First-principles data

Si3C [P-4m2], (100) surface, ending in SiC over 2 Si by DFT-r2SCAN => work function 4.34 eV
orthorhombic AgAsPtS<sub>2</sub> [Cmc2<sub>1</sub>], (001) surface plane, terminated by S over S and AgPt, from the bulk band edges by DFT-HSE06 => electron affinity 5.41 eV
orthorhombic CrF<sub>7</sub>Na<sub>2</sub>Ni [Imma], (010) surface plane, terminated by a half-occupied layer of NaNiF over 2 F, from the bulk band edges by r2SCAN+U => ionization energy 6.86 eV
tetragonal In<sub>2</sub>S<sub>4</sub>Te [I4/m], neutral missing S atom, μ_S at the S-rich limit by r2SCAN+rVV10 => formation energy 1.67 eV
trigonal BaO<sub>9</sub>Si<sub>4</sub> [P321], missing O atom, 6g (0.11, 0.79, 0.33) by DFT-HSE06 => transition level above valence band (+2/0) 3.58 eV, transition level below conduction band (+2/0) 2.88 eV, transition level above valence band (0/-1) 6.01 eV, transition level below conduction band (0/-1) 0.45 eV, transition level above valence band (-1/-2) 6.22 eV, transition level below conduction band (-1/-2) 0.23 eV
monoclinic Ga<sub>7</sub>N<sub>8</sub>Sc [Cm], neutral missing N atom, N-rich growth, Wyckoff site 4b at x = 0.03, y = 0.26, z = 0.18 by DFT-r2SCAN => unrelaxed formation energy 3.85 eV, change of net moment 1 μB
orthorhombic CrPTa [Pnma], (001) surface plane, terminated by Cr over P by DFT-r2SCAN => work function 4.19 eV
r-boron monosulfide [R-3m], N-for-S substitution, under the most favorable growth conditions for the defect by r2SCAN+rVV10 with HSE06 band edges => formation energy with Fermi level at valence band top (charge +1) 3.13 eV, formation energy with Fermi level at valence band top (charge 0) 2.41 eV, formation energy with Fermi level at valence band top (charge -1) 3.33 eV
hexagonal AlSn<sub>3</sub>Zr<sub>5</sub> [P6<sub>3</sub>/mcm], (0001) surface plane, terminated by Zr<sub>3</sub>Sn<sub>3</sub> over Zr<sub>2</sub>Al and, on the other side, terminated by Zr<sub>2</sub>Al over Zr<sub>3</sub>Sn<sub>3</sub> by DFT-r2SCAN => mean surface energy 1.73 J/m², mean tensile surface stress averaged over directions 1.5 N/m
monoclinic F<sub>2</sub>OTe [P2<sub>1</sub>] by DFT-r2SCAN => calculated band gap 4.87 eV
L10 iron palladium, dilute limit of Al doping by DFT-r2SCAN (remark: it replaces Fe) => heat of solution at saturation 0.38 eV, change of volume 1.7 Å³ per solute atom
rhombohedral lithium tantalate, Na diffusing interstitially, charge state +1 by DFT-HSE06 (remark: this method missed its lab check) => migration barrier (in all three dimensions) 2.29 eV
wurtzite aluminum nitride [P6<sub>3</sub>mc], Ca–Ga complex (Ca<sub>Al</sub>–Ga<sub>Al</sub>) by PBE0 => binding energy (positive if they attract) (Ca_Al(+1) + Ga_Al(0) → Ca_Al–Ga_Al(+1)) 0.02 eV, binding energy (positive if they attract) (Ca_Al(0) + Ga_Al(0) → Ca_Al–Ga_Al(0)) 0.01 eV, binding energy (positive if they attract) (Ca_Al(-1) + Ga_Al(0) → Ca_Al–Ga_Al(-1)) -0.04 eV
monoclinic O<sub>7</sub>PbTi<sub>3</sub> [P2<sub>1</sub>/m], (100) surface plane, terminated by a half-occupied layer of Pb over O by DFT-r2SCAN => surface energy 0.65 J/m2
cubic Cd<sub>3</sub>MgS<sub>4</sub> [P-43m], self-localized hole by r2SCAN+rVV10 (remark: no self-trapped carrier was found) => trapping energy 0.00 eV
orthorhombic Se<sub>2</sub>TeY<sub>2</sub> [Immm], Se interstitial by DFT-HSE06 => transition level above valence band (+3/0) 0.14 eV, transition level below conduction band (+3/0) 2.00 eV, transition level above valence band (0/-1) 1.94 eV, transition level below conduction band (0/-1) 0.20 eV, transition level above valence band (-1/-2) 2.09 eV, transition level below conduction band (-1/-2) 0.05 eV
monoclinic BiBr<sub>4</sub>Li [C2/m] by r2SCAN+rVV10 => exfoliation energy 10.9 meV/Å², exfoliation energy 52 meV/atom, exfoliation energy from a better stacking 11.9 meV/Å²
antiperovskite La3InO [Pm-3m], (110) surface, ending in 2 La over LaInO by r2SCAN+rVV10 => work function 2.77 eV
orthorhombic GaO<sub>5</sub>ScSr<sub>2</sub>, Sr on the Sc site by r2SCAN with HSE06 band edges (remark: further charges may be stable) => unpaired electrons (charge 0) 1, unpaired electrons (charge -1) 0.00
hexagonal DyZn<sub>5</sub> [P6/mmm], (0001) surface plane, terminated by DyZn<sub>2</sub> over 3 Zn by DFT-r2SCAN => work function 4.29 eV
SbOF3 [P-1], (001) surface, ending in F over F by r2SCAN+rVV10 => surface energy 0.28 J/m2
tetragonal Cu<sub>2</sub>MoSe<sub>4</sub> [P-42m], small electron polaron by r2SCAN+rVV10 (remark: no self-trapped carrier was found) => trapping energy 0.00 eV
tetragonal IrRhZr<sub>4</sub> [I422], (211) surface plane, terminated by Ir over Zr by DFT-r2SCAN => work function 3.98 eV
triclinic O<sub>8</sub>P<sub>2</sub>SrZr [P-1], self-localized hole by DFT-r2SCAN => trapping energy 1.15 eV, level above valence band 2.64 eV, distortion energy 1.49 eV, hopping barrier 0.37 eV